[HSE06 on r2SCAN geometries] a-InGaZnO (In:Ga:Zn = 4:1:1), O atom (bonded to 2 Ga and 1 Zn at 1.93 to 2.02 Å), defect-free, quenched sample 1 (remark: such values missed their lab check; a learned potential made the glass): NQCC C_Q for ¹⁷O = 3.78 MHz
[HISS] oxygen vacancy in amorphous In–Ga–Zn–O (In:Ga:Zn = 2:1:3), 162-atom sample no. 3, Fermi level at the conduction band minimum, against ½O2 (remark: a learned potential made the glass; not checked against measurements; a lower path may be missing): combined formation (lowest) and long-range migration energy, E_f + E_b, in the +2 charge state = 3.62 eV
[ωB97X-D3(BJ)] gaseous NEtMe⁺, singlet, rearranged, cation of: ethylmethylaminyl radical: net atomic charge of nitrogen in the Hirshfeld scheme = -0.01 e
[r2SCAN-D4//ωB97X-D3(BJ)] the gas-phase dissociation Ni(MeCp)F → Ni(MeCp) + F (remark: not checked against measurements): bond cleavage energy at 0 K = 5.60 eV
[PBEsol + transition-state theory with r2SCAN vibrations] TiSi₂ [Fddd, no. 70], 0.2 at.% excess Si, with a the shortest axis and c the longest (remark: the same calculation in r2SCAN missed its lab check on diffusion in compounds; leaves out a mechanism that could be faster; a lower path may exist): -d ln D/d(1/k_BT) at 300 °C, D being the net-transport (not tracer) diffusivity of Ti along a = 4.48 eV, log₁₀ of the a-axis Ti diffusivity for net mass transport (not the tracer diffusivity) in cm²/s at 100 °C = -63.0, log₁₀ of the a-axis Ti diffusivity for net mass transport (not the tracer diffusivity) in cm²/s at 300 °C = -41.9, log₁₀ of the a-axis Ti diffusivity for net mass transport (not the tracer diffusivity) in cm²/s at 400 °C = -36.1
[scalar-relativistic r2SCAN] isolated neutral As–Pt atom pair, lowest electronic state found: HOMO level at 1.4 Å separation = -4.35 eV, HOMO level at 1.5 Å separation = -4.36 eV, HOMO level at 1.6 Å separation = -4.43 eV, HOMO level at 1.8 Å separation = -4.65 eV, HOMO level at 2 Å separation = -4.92 eV
[hybrid DFT (HSE06)] α-TeO₂ [P4₁2₁2, no. 92], F interstitial (remark: a lower state may be missing; this method missed its lab check): maximum stable charge state, q_max = 1 e, lowest stable charge state q = -1 e
[ωB97M-V//ωB97X-D3(BJ)] the gas-phase dissociation MoO(NMe2)2 → Mo(NMe2)2 + O (remark: not checked against measurements): bond cleavage energy at 0 K = 6.72 eV
[transition-state theory on r2SCAN-D4//PBE0-D3(BJ)] gas-phase reaction Si(NEtMe)4 + H2O → Si(NEtMe)3(OH) + HNEtMe (remark: not checked against measurements; the barrier from the reactants' complex may be much higher): log10 of the pseudo-first-order rate coefficient (s⁻¹) at 200 °C under 100 Pa of the co-reactant = -9.6, log10 of the pseudo-first-order rate coefficient (s⁻¹) at 300 °C under 100 Pa of the co-reactant = -7.6, log10 of the pseudo-first-order rate coefficient (s⁻¹) at 400 °C under 100 Pa of the co-reactant = -6.2
[ωB97M-V//PBE0-D3(BJ)] the gas-phase reaction RuHCl2 → RuCl + HCl (remark: not checked against measurements; unsure, as CCSD(T) disagrees; spin-orbit coupling is treated only roughly): enthalpy of reaction at 298 K = 179.7 kJ mol⁻¹, ΔG (298 K, 1 bar) = 144 kJ mol⁻¹, ΔG (500 K, 1 bar) = 119 kJ mol⁻¹, ΔG (700 K, 1 bar) = 94 kJ mol⁻¹
[LAK on r2SCAN geometries] amorphous oxide of In and Zn in the atomic ratio 5:1, O atom (bonded to 3 In; 3.89 Å from the defect) at interstitial H (charge -1; as H on metal; nearest metals In at 1.9 Å, In at 1.9 Å, Zn at 2.8 Å, Zn at 2.9 Å and In at 3.1 Å) (remark: such values missed their lab check; a learned potential made the glass; usually not the lowest form at this charge; includes a lasting rearrangement of the glass): NQCC C_Q for ¹⁷O = 4.25 MHz
[rev-vdW-DF2] single copper adatom on the (111) surface of TiN with a full monolayer of oxygen where the next nitrogen layer would be (remark: the same calculation in r2SCAN+rVV10 missed its lab check on barriers; an idealized termination): surface migration energy by the hopping mechanism, easiest direction = 0.102 eV
[r2SCAN+rVV10] vacuum-separated ZrO₂ (111) slab containing 5 cation planes and constructed from the non-centrosymmetric orthorhombic structure (space group Pca2_1), polar axis c, with 5 H2O taken up on each face per 46 Å² cell (remark: not checked against measurements; includes the effect of the field from its faces' net charge): surface excess stress per side of the slab, parallel to the 7.17 Å cell axis (negative if compressive) = -1.71 N/m, half the slab's total excess 2D stress perpendicular to the 7.17 Å lattice vector (tensile positive) = -0.49 N/m, excess shear stress per face along the 7.17 Å cell edge (absolute value) = 0.28 N/m
[r2SCAN ΔSCF on r2SCAN+rVV10 geometries] H/Ru(0001) (1 ML, fcc hollow), C atom (in C6H16N, which has no bond to the surface; bonded to 3 H and C; one of 3 alike) of reacted NEt3 (turned into C6H16N (with H from the slab, with no bond to the surface)), coverage 0.99 per nm² (remark: not checked against measurements; other products may be lower; the hole is probably overscreened in this small cell; a charge-transfer final state, so the main line may lie higher): core-level C 1s binding-energy shift (relative to C bonded to 3 H and C in gaseous NEt3, after adding the adsorbate-free surface's work function) = 0.95 eV, final-state (screening) part of the C 1s shift (relative to C bonded to 3 H and C in gaseous NEt3, after adding the adsorbate-free surface's work function) = -1.52 eV
[hybrid DFT (HSE06)] wurtzite AlN [P63mc], interstitial Al, charge +2, spin 1/2, about C3v symmetry, nucleus: N with 4 Al at 1.88 to 1.90 Å, 2.71 Å from the atom with the most spin, mean of 3 alike (remark: this charge is never the stable one): ¹⁴N HFC principal value A_ii (lowest in magnitude) = 27.7 MHz, principal component of A(¹⁴N) with the second-largest magnitude = 27.8 MHz, principal ¹⁴N hyperfine coupling constant of largest magnitude = 39.0 MHz, core-polarization contribution to the ¹⁴N isotropic hyperfine coupling constant = -3.13 MHz
[PBEsol on r2SCAN+rVV10 geometries] unsupported 6-cation-layer slab model of the rutile (P42/mnm) GeO₂ (101) surface, 2×1 cell, with 2 HCl taken up on each face per 46 Å² cell (remark: not checked against measurements): surface energy per unit area (mean of both faces, relative to the crystal and free HCl at 0 K) = 0.59 J/m², total energy minus the energies of bulk rutile (P42/mnm) and isolated HCl at 0 K = 141.4 meV per cation, reaction energy per HCl taken up by the bare film (negative if exothermic) = -1.475 eV